Simulation summary

crystal & symmetry & system & functional & electron affinity [eV] \\
\hline
Sc3InN4 & I4/mmm & (100) surface, 6.8 Å film & GGA-PBEsol & 2.7 \\
ordered Ba$_{0.5}$Sr$_{0.5}$Cl$_{2}$ & No. 123 & (101)-oriented surface, 12.3 Å thin film & GGA-PBE & 1.9 \\